DFT results

crystal & symmetry & functional & V/N [A^3/atom] \\
\hline
Sn2GeSi9 & P3m1 & PET-MAD-S 1.6 (machine-learned potential) & 23 \\